| Compound | Symmetry | Theory | Average linear thermal expansion coefficient at 300 K (r2SCAN+U) [10⁻⁶/K] | Mean linear thermal expansion coefficient from 300 to 1000 K calculated with r2SCAN+U [10⁻⁶/K] | Mean Grüneisen coefficient at 300 K using Hubbard-corrected r2SCAN | Isochoric thermal pressure coefficient γV at 300 K from r2SCAN with a Hubbard U correction [MPa/K] |
|---|---|---|---|---|---|---|
| ZnNi9O10 | P-1 | r2SCAN+U, quasi-harmonic to first order | 9.8 | 11.4 | 1.65 | 6.01 |
| Cu5O2(AsO4)2 | P-1 | r2SCAN+U, quasi-harmonic to first order | 10.5 | 11.7 | 0.82 | 2.20 |